Computed values

r2SCAN predicts that S substituting for Te in AgInSeTe [R3m] (1 in 7) has a DOS within ~0.4 eV of E_F of 0.233 states/eV per atom.
PBEsol gives a vanadium-for-Nb substitution in tetragonal NbPd2Al3 [P4/mmm] (sublattice concentration 1/4) a DOS within ~0.4 eV of E_F of 0.404 states/eV per atom.
LDA predicts that the Zn_Cr defect (site 2 of 3) in trigonal Cr2Se3 [P-31c] (sublattice concentration 1/16) has a DOS within ~0.4 eV of E_F of 0.381 states/eV per atom, a total spin moment per cell of 44.02 μ_B and a largest single-site spin moment (m_max) of 3.278 μ_B.
r2SCAN gives the neutral V_Fe defect (site 1 of 2) in rhombohedral Fe3Co8Ga5 [R-3m] (48-atom simulation cell) a DOS within ~0.4 eV of E_F of 0.621 states/eV per atom, an electron spin polarization in an energy window around E_F of -31.18 %, a total spin moment per cell of 46.6 μ_B and a largest single-site spin moment (m_max) of 2.986 μ_B.
r2SCAN+SOC gives the Pb_Zr defect in hexagonal Zr3O [P6322] (sublattice concentration 1/18) a DOS within ~0.4 eV of E_F of 0.631 states/eV per atom.
SOGGA gives the neutral O_i defect in rhombohedral Sn3BiTe4 [R-3m] (32-atom simulation cell) a DOS within ~0.4 eV of E_F of 0.361 states/eV per atom.
vdW-DF3-opt1 gives tetragonal Ca2Pt3CuAl4 [P-4m2] a DOS within ~0.4 eV of E_F of 0.502 states/eV per atom.
SOGGA11 gives the Sb_As defect in tetragonal LiRaAgAs2 [I-4m2] (sublattice concentration 1/10) a DOS within ~0.4 eV of E_F of 0.244 states/eV per atom.